Simulation summary

At the r2SCAN level, cubic PtYBa$_{2}$O$_{6}$ [No. 225] shows a spectral position of the reflectivity minimum of 620 nm and a reflectance at the dip minimum of 9 %.

According to r2SCAN, rhombohedral AlZnAu$_{6}$Ba$_{2}$ [No. 166] has a spectral position of the reflectivity minimum of 570 nm and a reflectance at the dip minimum of 53 %.

At the r2SCAN level, cubic PdTcZr$_{2}$ [No. 225] shows a spectral position of the reflectivity minimum of 420 nm and a reflectance at the dip minimum of 46 %.

At the r2SCAN level, rhombohedral In$_{2}$AgBa [No. 166] shows a spectral position of the reflectivity minimum of 520 nm and a reflectance at the dip minimum of 37 %.

At the r2SCAN level, Ba2PdPt3Ga4 [P-4m2] shows a spectral position of the reflectivity minimum of 420 nm and a reflectance at the dip minimum of 38 %.

According to r2SCAN, orthorhombic AuAg$_{5}$Ca$_{6}$ [No. 65] has a spectral position of the reflectivity minimum of 690 nm and a reflectance at the dip minimum of 58 %.

At the r2SCAN level, trigonal VTiCP [No. 164] shows a spectral position of the reflectivity minimum of 430 nm and a reflectance at the dip minimum of 42 %.

According to r2SCAN, orthorhombic ZrBi$_{2}$F$_{11}$ [No. 72] has a spectral position of the reflectivity minimum of 560 nm and a reflectance at the dip minimum of 3 %.

At the r2SCAN level, tetragonal Cu$_{3}$Pt$_{4}$Hf [No. 139] shows a spectral position of the reflectivity minimum of 670 nm and a reflectance at the dip minimum of 52 %.

According to r2SCAN, hexagonal Zn$_{5}$Sm [No. 191] has a spectral position of the reflectivity minimum of 480 nm and a reflectance at the dip minimum of 52 %.

According to r2SCAN, orthorhombic Al$_{5}$Pd$_{3}$Ba [No. 63] has a spectral position of the reflectivity minimum of 420 nm and a reflectance at the dip minimum of 41 %.

According to r2SCAN, tetragonal Be$_{12}$Pd [No. 139] has a spectral position of the reflectivity minimum of 530 nm and a reflectance at the dip minimum of 42 %.